Computed values

According to GGA-PBEsol, a neutral Li vacancy in LiTi2O4 [I41/amd] (28-atom cell) has a mean outward shift of the defect site's first shell of neighbours of 0.049 Å and a largest shift of a host atom of 0.049 Å.